the gas-phase dissociative ionization e⁻ + nHexNH2 → CH3CH2CH2CH2CH2 + CH2NH2⁺ + 2 e⁻, parent molecule: hexylamine
functional: ωB97M-V//ωB97X-D3(BJ)
thermochemical threshold energy at 0 K: 9.68 eV

ionizing electron–Fe(CO)(NO) collision in the gas phase that yields the Fe(CO) cation, a neutral NO fragment and 2 free electrons
functional: B2GP-PLYP-D3(BJ)//ωB97X-D3(BJ)
remark: not checked against measurements
thermochemical threshold energy at 0 K: 8.12 eV

the gas-phase dissociative electron attachment e⁻ + CH2FCHF2 → CH2FCF2 + H⁻, parent molecule: 1,1,2-trifluoroethane
functional: r²SCAN-D4//ωB97X-D3(BJ)
remark: not checked against measurements
thermochemical threshold energy at 0 K: 3.35 eV

gas-phase DI channel e⁻ + OsH₂ → 2e⁻ + OsH⁺ + H
functional: B2GP-PLYP-D3(BJ)//ωB97X-D3(BJ)
remark: not checked against measurements
thermochemical threshold energy at 0 K: 10.95 eV

gas-phase dissociative ionization e⁻ + Mo(NtBu)2(NH2) → Mo(NtBu)2⁺ + NH2 + 2 e⁻
functional: B2GP-PLYP-D3(BJ)//ωB97X-D3(BJ)
remark: not checked against measurements; spin-contaminated
thermochemical threshold energy at 0 K: 10.61 eV

gas-phase ion-pair formation e⁻ + CH2C≡CH → CH2C⁺ + CH⁻ + e⁻, parent molecule: propargyl radical
functional: B2GP-PLYP-D3(BJ)//ωB97X-D3(BJ)
remark: not checked against measurements
thermochemical threshold energy at 0 K: 16.89 eV

gas-phase ion-pair formation e⁻ + AlH3(NMe3) → AlH3⁻ + NMe3⁺ + e⁻
functional: ωB97M-V//ωB97X-D3(BJ)
remark: not checked against measurements
thermochemical threshold energy at 0 K: 8.83 eV

the gas-phase dissociative electron attachment e⁻ + LuI3 → LuI2 + I⁻
functional: PBE0-D3(BJ)//ωB97X-D3(BJ)
remark: not checked against measurements
thermochemical threshold energy at 0 K: 0.79 eV

dissociative electron ionisation of an isolated POBr molecule giving neutral PO, Br⁺ and 2 outgoing electrons
functional: PBE0-D3(BJ)//ωB97X-D3(BJ)
remark: not checked against measurements
thermochemical threshold energy at 0 K: 14.91 eV

gas-phase dissociative electron attachment e⁻ + BuPO3H2 → CH2CH2P(O)(OH)2⁻ (rearranged) + C2H5, parent molecule: butylphosphonic acid
functional: PBE0-D3(BJ)//ωB97X-D3(BJ)
remark: not checked against measurements
thermochemical threshold energy at 0 K: 0.32 eV

the gas-phase dissociative electron attachment e⁻ + ZrF3(NMe2) → ZrF3 + NMe2⁻
functional: B2GP-PLYP-D3(BJ)//ωB97X-D3(BJ)
remark: not checked against measurements
thermochemical threshold energy at 0 K: 3.50 eV

the gas-phase dissociative electron attachment e⁻ + CaI2 → CaI⁻ + I
functional: CCSD(T)//ωB97X-D3(BJ)
remark: not checked against measurements
thermochemical threshold energy at 0 K: 2.21 eV

dissociative electron ionisation of an isolated MgF(NH₂) molecule giving neutral Mg(NH₂), F⁺ and 2 outgoing electrons
functional: r²SCAN-D4//ωB97X-D3(BJ)
remark: not checked against measurements
thermochemical threshold energy at 0 K: 23.48 eV

gas-phase reaction e + Mo(CO)₃(PH₃) → CO⁺ + Mo(CO)₂(PH₃) + 2e
functional: ωB97M-V//ωB97X-D3(BJ)
remark: not checked against measurements
thermochemical threshold energy at 0 K: 16.03 eV

the gas-phase dissociative ionization e⁻ + Sn(tBu)(NMe2) → Sn(NMe2) + tBu⁺ + 2 e⁻
functional: ωB97M-V//ωB97X-D3(BJ)
remark: not checked against measurements
thermochemical threshold energy at 0 K: 8.52 eV

the gas-phase dissociative electron attachment e⁻ + ZrF4(CO) → ZrF4⁻ + CO
functional: r²SCAN-D4//ωB97X-D3(BJ)
remark: not checked against measurements
thermochemical threshold energy at 0 K: -0.29 eV

gas-phase dissociative ionization e⁻ + BBr3(OMe2) → BBr2(OMe2) + Br⁺ + 2 e⁻
functional: B2GP-PLYP-D3(BJ)//ωB97X-D3(BJ)
remark: not checked against measurements
thermochemical threshold energy at 0 K: 15.70 eV

the gas-phase dissociative electron attachment e⁻ + SiF(NMe2) → Si(NMe2) + F⁻
functional: PBE0-D3(BJ)//ωB97X-D3(BJ)
remark: not checked against measurements
thermochemical threshold energy at 0 K: 2.89 eV

gas-phase dissociative electron attachment e⁻ + Cu(OiPr) → Cu⁻ + OiPr
functional: PBE0-D3(BJ)//ωB97X-D3(BJ)
remark: not checked against measurements
thermochemical threshold energy at 0 K: 1.32 eV

gas-phase DEA reaction LaBr₂ + e⁻ → LaBr⁻ + Br
functional: CCSD(T)//ωB97X-D3(BJ)
remark: not checked against measurements
thermochemical threshold energy at 0 K: 3.35 eV

the gas-phase dissociative ionization e⁻ + triaz → (CH3)2CHNN⁺ (as loosely held pieces) + NiPr + 2 e⁻, parent molecule: the neutral radical of the 1,3-diisopropyltriazenido ligand
functional: PBE0-D3(BJ)//ωB97X-D3(BJ)
remark: not checked against measurements
thermochemical threshold energy at 0 K: 8.48 eV

dissociative electron attachment to gas-phase CH₃CF₃ yielding H⁻ and CF₃CH₂, parent molecule: 1,1,1-trifluoroethane
functional: B2GP-PLYP-D3(BJ)//ωB97X-D3(BJ)
remark: not checked against measurements
thermochemical threshold energy at 0 K: 3.90 eV

TiCl₃⁻ formation through loss of neutral OAc in DEA to gaseous TiCl₃(OAc)
functional: r²SCAN-D4//ωB97X-D3(BJ)
remark: not checked against measurements
thermochemical threshold energy at 0 K: 2.21 eV

gas-phase dissociative electron attachment e⁻ + SiH(OMe)2 → SiH(OMe) + OCH3⁻
functional: r²SCAN-D4//ωB97X-D3(BJ)
remark: not checked against measurements
thermochemical threshold energy at 0 K: 2.02 eV